Simulation summary

Formula	System	Theory	Remark	Segregation energy from a substitutional site in bulk RhAl (negative if bound) (most stable site) [eV]
Mg substituting for Al at the Σ3 (112)[1-10] symmetric tilt grain boundary in CsCl-type RhAl	one solute atom per 0.87 nm²	DFT (PBEsol)	not checked against measurements	0.07